Computed values

HISS predicts that the Ta-Ga-Al compound TaGa2Al3 in #115 (keeping the HfGa2Al3 lattice) has a computed energy band gap of 0.00 eV.
sX-LDA predicts that Zn4SSe3 in #121 has a computed energy band gap of 2.45 eV.
rMS-RPBEl gives SrMg3SnN4 in Cm (+1.5% biaxial strain in the (001) plane) a computed energy band gap of 1.02 eV.
HSE06 hybrid DFT gives NaYSeTe in R3m a computed energy band gap of 2.02 eV.